When a (11-20)-oriented surface of Al2 As1 Ga2 P3 (P3m1) (thickness t = 5.8 Å) is calculated with r²SCAN, the surface energy is 0.88 J/m2.